DFT results

crystal & symmetry & case & theory & remark & result & expt. \\
\hline
Mg2SnZn3S3Se3 & P31m & (10-10) surface, 12.1 Å film & HSE06@PBE & - & CBM depth below vacuum 3.2 eV & - \\
TiMoS4 & P-6m2 & neutral S vacancy (next to 3 Mo), 24-atom cell & PBE+D3(BJ) & - & near-Fermi-level density of states (DOS, window half-width ≈ 0.4 eV) 0.322 states/eV per atom & - \\
(100) Al$_{2}$O$_{3}$ surface & Pbcn & 10.6 Å film & LDA & - & ionization energy 6.4 eV & - \\
spinel Y$_{2}$MgS$_{4}$ & Fd-3m & - & PBEsol & - & atomic volume 24 Å³ per atom & - \\
(110) TiNbCN surface & P4/mmm & 8.7 Å film & r2SCAN & - & near-Fermi-level density of states (DOS, window half-width ≈ 0.2 eV) 0.380 states/eV per atom & - \\
TaMoS$_{3}$Se & P3m1 & neutral vacancy on the S sublattice (site 2 of 3), 24-atom cell, from the pure elements & PET-MAD-S 1.6 (machine-learned potential) & doubtful: it includes the strain energy of another functional's geometry & formation energy 3.3 eV & - \\
(11-20) Ga$_{2}$AlP$_{2}$As surface & P3m1 & 7.9 Å film & HSE06@PBE & - & computed energy gap 1.9 eV & - \\
ZrVS$_{4}$ & Pc & - & HSE06 & - & magnetic moment per atom 0.2 μ_B/atom & - \\
PdNiGeSi & Pmn2$_{1}$ & - & PBE & - & atomic volume 14 Å³ per atom & - \\
CdCuO$_{8}$SSe & Cm, #8 & - & PBE & - & volumetric mass density 4.300 g/cm^3; average nearest-neighbor distance ⟨d$_{NN}$⟩ 1.668 Å; length of lattice vector a 8.182 Å; length of lattice vector b 5.540 Å; length of lattice vector c 7.084 Å; ∠(a, c) of the conventional cell 93.54 degrees & - \\
ZrSiO4 & I41/amd & neutral Si-on-Zr antisite, 36-atom cell, from the pure elements & PET-OMat-S (machine-learned potential) & - & formation energy 6.6 eV & - \\
Ta2O5 & Cmmm & (010) surface, 19.4 Å film & PBE0@PBE & - & computed energy gap 3.5 eV & bulk Ta2O5 (phase not stated): band gap = 3.9 eV \\